{"compound": "amorphous InGaZnO4 generated with a cooling rate of 270 K/ps", "system": "O atom (bonded to 1 In, 1 Ga and 2 Zn at 1.94 to 2.28 Å), sample 7, generated by quenching, no defect introduced", "method": "HSE06 on r2SCAN geometries", "remark": "such values missed their lab check; a learned potential made the glass", "¹⁷O quadrupolar coupling constant C_Q [MHz]": 2.53}